Calculated properties

the reaction CCO* → C2* + O* on Mo(110) precovered with 10.7 O per nm², 1.12 nm² cell / harmonic transition-state theory on rev-vdW-DF2 (remark: this method missed its lab check on clean surfaces' barriers; the layer rearranges into a higher form than its reference, and a lower one may exist; the layer has a lower arrangement that the search missed; the barrier may be too high, as the path starts above the reactants' lowest state) / log10 of the backward rate constant in s⁻¹ (300 °C, per site at unit coverages): -5.6
decomposition of surface-bound CH₃CH(CH₃)CH₂CH(CH₃)CH₃ to surface-bound CH₃CH(CH₃)CH₂C(CH₃)CH₃ and hydrogen adatom on Ru(10-11) / harmonic transition-state theory on RPBE//rev-vdW-DF2 / log10 of the backward rate constant in s⁻¹ (300 °C, per site at unit coverages): 7.7 / log10 of the reaction probability per collision from the gas (300 °C): -16.2
the reaction SiI2N(CH3)2* → N(CH3)2* + SiI2* on Si-terminated tetragonal MoSi2(112) / harmonic transition-state theory on r²SCAN+rVV10//rev-vdW-DF2 (remark: the same calculation in rev-vdW-DF2 missed its lab check on barriers; a pose with a barely broken bond is lower) / log10 of the backward rate constant in s⁻¹ (300 °C, per site at unit coverages): 9.7
reaction BC* → B* + C* on Si-terminated C54-TiSi2(111) / harmonic transition-state theory on rev-vdW-DF2 (remark: this method missed its lab check on barriers; the surface itself rearranges; the saddle has no imaginary mode on a rigid slab) / log10 of the backward rate constant in s⁻¹ (300 °C, per site at unit coverages): 2.2